DFT results

gas-phase intermediate on the protolysis route from GeCl(NH2)3 + NH3 to Ge(NH2)4 + HCl, spin singlet, having only the reactant's H-N and the product's Ge-N among the reacting bonds
functional: PW6B95-D3(BJ)//ωB97X-D3(BJ)
remark: not checked against measurements
298 K enthalpy referenced to the isolated reactants: 19.7 kJ/mol